According to DFT-r2SCAN, Ir₄Ge₅ (P2₁/m, monoclinic) has an unscreened plasma frequency of 3.27 eV, a root-mean-square Fermi velocity of 6.38 ×10⁵ m/s, an interconnect figure of merit ρλ of 30.8 ×10⁻¹⁶ Ω m², a minimum unscreened plasma frequency of 1.92 eV, a maximum Drude plasma frequency of 4.66 eV and a product of bulk resistivity and mean free path (ρ0λ) along the optimal axis of 15.6 ×10⁻¹⁶ Ω m². At the DFT-r2SCAN level, GaPtScGe (C2/m, monoclinic) shows a mean Bader effective charge QB of Sc of 1.59 e, a mean Bader effective charge QB of Pt of -1.51 e, a mean Bader effective charge QB of Ga of 0.07 e and a mean Bader effective charge QB of Ge of -0.14 e. At the r2SCAN+rVV10 level, C₅H₄NBr₃ (C2/m, monoclinic) shows a density of 2.60 g/cc. According to DFT-r2SCAN, Pt₃CoGe₄ (Pm, monoclinic) has an electron occupation of the 4p subshell per germanium atom of 2.7 and a germanium 4p band centre (filled states only, Fermi level at zero) of -4.48 eV. According to DFT-r2SCAN, Ca₂Na₃SbS₆ (C2/m, monoclinic) has a cell volume per atom of 22.5 Å^3/atom. At the r2SCAN+rVV10 level, C11H9Cl2NO5 (P-1) shows an energy offset between the first and second valence bands of 0.02 eV. At the r2SCAN + spin-orbit coupling level, HfMgO₃ (Cmcm, orthorhombic) shows an energy separation of the spin-split valence bands of 0.00 meV, a coefficient α of the SOC-induced valence-band spin splitting of 0.00 eV Å, a conduction-band spin splitting of 0.00 meV and a spin-splitting strength α in the conduction band of 0.00 eV Å. At the r2SCAN+rVV10 level, ReTl₂Br₂Cl₄ (I4/mmm, tetragonal) shows a total magnetic moment per atom of 0.00 μB/atom. According to DFT-r2SCAN, Co₃Mn (Pmmn, orthorhombic) has an unscreened plasma frequency of 5.30 eV, a root-mean-square Fermi velocity of 3.82 ×10⁵ m/s, an interconnect figure of merit ρλ of 9.27 ×10⁻¹⁶ Ω m², a minimum unscreened plasma frequency of 4.85 eV, a maximum Drude plasma frequency of 5.60 eV and a product of bulk resistivity and mean free path (ρ0λ) along the optimal axis of 8.26 ×10⁻¹⁶ Ω m². At the DFT-r2SCAN level, Au₂LaSi (Cmcm, orthorhombic) shows an imaginary part of the interband dielectric function at 3 eV of 12 and an imaginary part of the interband dielectric function at 5 eV of 7.8. According to r2SCAN+rVV10, NaOH (P2₁/m, monoclinic) has a single-crystal elastic constant C11 of 76.3 GPa, a single-crystal elastic constant C12 of 32.2 GPa, a single-crystal elastic constant C13 of 18.3 GPa, a single-crystal elastic constant C22 of 82.7 GPa, a single-crystal elastic constant C23 of 32.0 GPa and a single-crystal elastic constant C33 of 43.1 GPa. At the DFT-r2SCAN level, Zn4Se3S (R3m) shows a mean Zn Bader volume of 14.3 Å3, a mean Se Bader volume of 30.2 Å3 and a mean S Bader volume of 27.6 Å3.